We ran DFT-r2SCAN on the recoil ejection of Zn(OH2) from the surface of reconstructed OH-terminated amorphous InGaZnO₄ surface with 5.2 HF/nm² added (collective outward surface-normal kick of Zn(OH₂), 2 Zn-O and 2 Zn-F substrate bonds, Zn 2.09 Å below the highest atom, 1.16 nm² cell, 0 K) (remark: a learned potential made the glass) and found that its mean Zn–O anchoring bond length, pre-kick is 1.99 Å, its mean Zn–F anchoring bond length, pre-kick is 2.04 Å, its length of the group's internal Zn-O bond before the kick is 2.09 Å, its mean O-H bond length within the group before the kick is 0.98 Å, its net Bader charge on the group before the kick is 1.46 e and its q_Bader of the kicked Zn (before the kick) is 1.40 e.